hcp Dy (P63/mmc) / r2SCANh (remark: 4f moments left out) / spin moment of dysprosium: 0.39 μB [measured: ordered moment = 10 μB (hcp, for Dy, approximate)]